cubic potassium tantalate, under 15 GPa pressure
functional: DFT (LDA)
remark: doubtful
harmonic average of the effective mass of holes over crystal directions: 1.332 mₑ

NaNCO (R3m)
functional: optB88-vdW
harmonic average of the effective mass of holes over crystal directions: 2.387 mₑ

Li4HI3 (Pm-3m, no. 221)
functional: vdW-DF-cx
harmonic average of the effective mass of holes over crystal directions: 1.323 mₑ
Voigt–Reuss–Hill shear modulus: 16.37 GPa
VRH-averaged elastic modulus E: 39.50 GPa
highest zone-center phonon frequency of the computed cell: 354.1 cm^-1
VRH Poisson's ratio: 0.207
longitudinal sound speed in the polycrystalline material: 3.574 km/s

w-aluminum nitride, (0001)-plane biaxial strain: -1%
functional: RPBE+D3(BJ)
harmonic average of the effective mass of holes over crystal directions: 0.685 mₑ

SiSn (P-6m2)
functional: DFT (r2SCAN)
harmonic average of the effective mass of holes over crystal directions: 0.124 mₑ

cubic zinc selenide, +1% [001] uniaxial strain
functional: WC
harmonic average of the effective mass of holes over crystal directions: 0.209 mₑ
E_strained − E_unstrained: 0.233 meV per atom
stress along the uniaxial loading direction (positive for tension): 0.418 GPa
expt.: unstrained ZnSe (F-43m): hole mass = 0.6 m_e (density-of-states)

Al3BN2P2 (P-4m2, no. 115)
functional: DFT (LDA)
remark: doubtful: the gap is so narrow that the bands may be inverted
harmonic average of the effective mass of holes over crystal directions: 0.415 mₑ

defect chalcopyrite HgGa2Te4 (I-4)
functional: DFT (PBEsol)
harmonic average of the effective mass of holes over crystal directions: 0.146 mₑ
Voigt–Reuss–Hill shear modulus: 17.69 GPa
VRH-averaged elastic modulus E: 44.57 GPa
c11: 45.26 GPa
c12: 19.51 GPa

alpha-LiAlO2 (R-3m), +1.6% biaxial strain in the (11-20) plane, other dimensions held
functional: DFT (PBE)
remark: doubtful
harmonic average of the effective mass of holes over crystal directions: 1.732 mₑ

zinc oxide (ZnO) (F-43m, no. 216), under 6 GPa pressure
functional: DFT (PBE)
harmonic average of the effective mass of holes over crystal directions: 0.402 mₑ
expt.: ZnO (P63mc) at ambient pressure: hole mass = 0.59 m_e (overall value)

rutile SnO2 (P42/mnm), +1.5% biaxial strain in the (001) plane
functional: revPBE+D3(BJ)
remark: doubtful: the gap is so narrow that the bands may be inverted
harmonic average of the effective mass of holes over crystal directions: 1.529 mₑ

B2NP (P3m1, no. 156), +1.5% (0001) biaxial strain, out-of-plane dimension fixed
functional: DFT (PBEsol)
harmonic average of the effective mass of holes over crystal directions: 0.328 mₑ
E_strained − E_unstrained: 6.424 meV per atom
mean in-plane stress σ∥ (positive = tensile): 7.885 GPa

calcite-type scandium borate, under 1.5 GPa pressure
functional: DFT (LDA)
remark: doubtful
harmonic average of the effective mass of holes over crystal directions: 1.639 mₑ

CaBe2Sb2 (P-3m1)
functional: r²SCAN+D3(BJ)
harmonic average of the effective mass of holes over crystal directions: 0.185 mₑ

YScAlN3 (P3m1, no. 156)
functional: PW91
harmonic average of the effective mass of holes over crystal directions: 0.434 mₑ

SnS2 (I-42d)
functional: AM05
harmonic average of the effective mass of holes over crystal directions: 0.598 mₑ